DFT results

We ran DFT-r2SCAN on Ba2P2Se6 [P21/c] and found that its total magnetic moment per atom is 0.00 μB per atom.
We ran r2SCAN+rVV10 on Ba3TaSb3O [Pnma] and found that its total magnetic moment per atom is 0.00 μB per atom.
When BaN<sub>3</sub>Cl [P2<sub>1</sub>/m] is calculated with DFT-r2SCAN, the total magnetic moment per atom is 0.00 μB per atom.
When α-MoGe<sub>2</sub> is calculated with r2SCAN+rVV10, the total magnetic moment per atom is 0.00 μB per atom.
When SrAg2Sn2 [I4/mmm] is calculated with r2SCAN+rVV10, the total magnetic moment per atom is 0.00 μB per atom.
When Hg2TeS [P3m1] is calculated with r2SCAN+rVV10, the total magnetic moment per atom is 0.00 μB per atom.
We ran r2SCANh on Bi<sub>2</sub>TeO<sub>6</sub> [Cmce] and found that its total magnetic moment per atom is 0.00 μB per atom.
When MgHg3In2 [P-6m2] is calculated with DFT-r2SCAN, the total magnetic moment per atom is 0.00 μB per atom.
When CoZn<sub>2</sub>SiO<sub>5</sub> [C2/m] is calculated with r2SCAN+U, the total magnetic moment per atom is 0.00 μB per atom.
We ran r2SCAN+rVV10 on Cs2TiCl6 [Fm-3m] and found that its total magnetic moment per atom is 0.00 μB per atom.
When m-ZrO<sub>2</sub> is calculated with DFT-HSE06, the total magnetic moment per atom is 0.00 μB per atom.
We ran r2SCAN+rVV10 on NiHf<sub>2</sub>As [P2<sub>1</sub>/m] and found that its total magnetic moment per atom is 0.00 μB per atom.
We ran DFT-r2SCAN on In<sub>4</sub>Pd<sub>2</sub>Na [P4/mmm] and found that its total magnetic moment per atom is 0.00 μB per atom.
We ran DFT-r2SCAN on CdCu<sub>2</sub>PbSeS<sub>3</sub> [Cm] and found that its total magnetic moment per atom is 0.00 μB per atom.
When Pt<sub>3</sub>Sc<sub>2</sub>Si<sub>2</sub> [Pbam] is calculated with DFT-r2SCAN, the total magnetic moment per atom is 0.00 μB per atom.
When Si<sub>2</sub>Te [Pmmn] is calculated with vdW-DF-cx, the total magnetic moment per atom is 0.00 μB per atom.